Simulation summary

According to a search for hops corrected in HSE06 (with a learned potential, which alone relaxed some or all structures), Lu2Hf2O7 in C2/m has a HSE06 migration barrier of interstitial Cu along the lowest-energy path of 0.27 eV.

At the a search for hops corrected in HSE06 (with a learned potential, which alone relaxed some or all structures) level, LiCa3ErO5 in Cc shows a HSE06 migration barrier of interstitial Cu along the lowest-energy path of 1.39 eV.

At the a search for hops corrected in HSE06 (with a learned potential, which alone relaxed some or all structures) level, ScBO3 in C2/c shows a HSE06 migration barrier of interstitial Cu along the lowest-energy path of 1.51 eV.

According to a search for hops corrected in HSE06 (with a learned potential, which alone relaxed some or all structures), rhombohedral SmAlO3 (ion: Cu, by: interstitial, directions: 1) (remark: here with no correction for the supercell's size) has a HSE06 migration barrier of interstitial Cu along the lowest-energy path of 0.79 eV.

According to HSE06 (on a learned potential's structures, which DFT didn't relax again where its forces were small, with any size correction from that potential's own relaxations, and in HSE06's lattice), kotoite-type Mg3(BO3)2 (ion: Cu, by: interstitial, directions: 1) has a HSE06 migration barrier of interstitial Cu along the lowest-energy path of 1.26 eV.

According to a search for hops corrected in HSE06 (with a learned potential, which alone relaxed some or all structures), In2O3 in Pbcn (ion: Cu, by: interstitial, directions: 1) has a HSE06 migration barrier of interstitial Cu along the lowest-energy path of 0.37 eV.

According to a search for hops corrected in HSE06 (with a learned potential, which alone relaxed some or all structures), Sr2ScAlO5 in Ima2 (ion: Cu, by: interstitial, directions: 1) has a HSE06 migration barrier of interstitial Cu along the lowest-energy path of 1.10 eV.

At the HSE06 (on a learned potential's structures, which DFT didn't relax again where its forces were small, with any size correction from that potential's own relaxations, and in HSE06's lattice) level, beta-Fe2O3 shows a HSE06 migration barrier of interstitial Cu along the lowest-energy path of 0.79 eV.

At the HSE06 (on a learned potential's structures, which DFT didn't relax again where its forces were small, with any size correction from that potential's own relaxations, and in HSE06's lattice) level, BiMg2InO6 in R3 (ion: Cu, by: interstitial, directions: 1) shows a HSE06 migration barrier of interstitial Cu along the lowest-energy path of 1.42 eV.

At the HSE06 (on a learned potential's structures, which DFT didn't relax again where its forces were small, with any size correction from that potential's own relaxations, and in HSE06's lattice) level, LiSc2Ti2N5 in P-1 shows a HSE06 migration barrier of interstitial Cu along the lowest-energy path of 3.07 eV.

According to a search for hops corrected in HSE06 (with a learned potential, which alone relaxed some or all structures), BeB2O4 in P1 (ion: Cu, by: interstitial, directions: 1) has a HSE06 migration barrier of interstitial Cu along the lowest-energy path of 4.41 eV.

According to HSE06 (on a learned potential's structures, which DFT didn't relax again where its forces were small, with any size correction from that potential's own relaxations, and in HSE06's lattice), GaCr2VO6 in C2/c (ion: Cu, by: interstitial, directions: 1) has a HSE06 migration barrier of interstitial Cu along the lowest-energy path of 2.07 eV.

According to a search for hops corrected in HSE06 (with a learned potential, which alone relaxed some or all structures), pyrochlore Dy2Sn2O7 (ion: Cu, by: interstitial, directions: 1) has a HSE06 migration barrier of interstitial Cu along the lowest-energy path of 1.79 eV.

According to a search for hops corrected in HSE06 (with a learned potential, which alone relaxed some or all structures), MgZr2O5 in Cmcm (ion: Cu, by: interstitial, directions: 1) has a HSE06 migration barrier of interstitial Cu along the lowest-energy path of 1.12 eV.

According to a search for hops corrected in HSE06 (with a learned potential, which alone relaxed some or all structures), pyrochlore Cd2Sb2O7 (ion: Cu, by: interstitial, directions: 1) has a HSE06 migration barrier of interstitial Cu along the lowest-energy path of 2.44 eV.

At the a search for hops corrected in HSE06 (with a learned potential, which alone relaxed some or all structures) level, pyrochlore Lu2Mn2O7 (ion: Cu, by: interstitial, directions: 1) shows a HSE06 migration barrier of interstitial Cu along the lowest-energy path of 1.97 eV.